Calculated properties

DFT (PBE) predicts that Rb2Mn5Sb4 [Cmcm] has a volume per atom of 26.1 Å³/atom.